First-principles data

Crystal  Symmetry  System  Functional  Remark  Result
a-InGaZnO₄ at a low density of 4.75 g/cm³  -  O atom (neighbours Ga at 1.84 Å (which has 4 O), In at 2.10 Å (4 O), In at 2.15 Å (6 O); 2.65 Å from the defect) at an O vacancy (charge 0; the missing O was bonded to 1 In, 1 Ga and 2 Zn; nearest metals Zn at 2.1 Å, Ga at 2.2 Å, In at 2.3 Å, Zn at 2.4 Å and Zn at 3.0 Å)  r2SCAN  such values missed their lab check; a learned potential made the glass  quadrupole coupling C_Q of ¹⁷O 4.92 MHz; field-gradient asymmetry η 0.28
cyclo[CH(SiH₃)CHCHCHCH]* on Si-terminated TiSi(210) (b < c < a setting)  -  -  rev-vdW-DF2  -  zero-point energy change on adsorption 0 eV; net Bader charge on the adsorbate -0.59 e; work function change on adsorption (one adsorbate per 0.97 nm²) -0.32 eV; highest harmonic wavenumber of the adsorbate 3134 cm-1
gas-phase reaction Al(iPr)3 → AlH(iPr)2 + propene  -  -  transition-state theory on CCSD(T)//PBE0-D3(BJ)  not checked against measurements  log10 of the high-pressure rate constant in s⁻¹ (200 °C) -1.1; log10 of the high-pressure rate constant in s⁻¹ (300 °C) 1.3; log10 of the high-pressure rate constant in s⁻¹ (400 °C) 3.0
GaAs  F4̄3m  ordered alloy with Mg on 1 of 8 Ga sites, electrically neutral F4̄3m cell of Ga₇MgAs₈, shear loading along [112̄] on (111), fully relaxed apart from the imposed shear  PBEsol  -  true shear stress (at 21% shear strain) 3.57 GPa; true shear stress (at 24.5% shear strain) 3.79 GPa; true shear stress (at 26.2% shear strain) 3.83 GPa; true shear stress (at 28% shear strain) 3.79 GPa; true shear stress (at 31.5% shear strain) 3.49 GPa